Q: What does RPBE//r²SCAN+rVV10 give for the removal of one surface atom as SiF4(g) on (0001) surface of α-quartz SiO<sub>2</sub> at 9.7 F nm⁻², after substitution of 4.2 O nm⁻² by 2 F apiece (1.44 nm² supercell) (remark: not checked against measurements; an upper bound)?
A: The energy required for removal at the least strongly held site found, any ligands being taken from the surface is 0.50 eV.

Q: What does ωB97M-V/SMD//B3LYP-D4 give for hydrolytic cleavage of the Ge–O bond in a Ge(OH)<sub>3</sub>-OSiH<sub>3</sub> cluster representing the oxide of SiGe in water (no added explicit water, 1 mol L⁻¹ etchant, direct reaction path bypassing any adduct) (remark: this method missed its lab check)?
A: The Gibbs free energy of activation ΔG‡ at 25 °C for the greatest climb from the reactants or any previously reached minimum is 106.5 kJ/mol and the log10 of the Eyring rate constant per bond (s⁻¹) in pure water at 25 °C is -5.9.